Computed values

Y₃HfN₄ in Cmmm was studied in DFT-r2SCAN, where its superconducting energy gap equals 0.015 meV, its London length λL equals 46 nm, its coherence length ξ equals 9400 nm, its electronic heat capacity coefficient renormalised by electron-phonon coupling equals 3.6 mJ/(K² mol of formula units), its sum of the spin-up and spin-down DOS at the Fermi energy equals 0.15 per eV per atom and its free-carrier plasma frequency equals 4.9 eV.

Within DFT-r2SCAN, Ti₃SnO₈ in P2 is found to have a highest phonon frequency ω_max of 827 1/cm, a highest zone-center longitudinal optical phonon frequency of 827 1/cm, an average phonon frequency of 393 1/cm, a ΘD from the first moment of the phonon DOS of 754 K, a largest phonon DOS gap of 0 1/cm and a ZPVE of 73.1 meV/atom.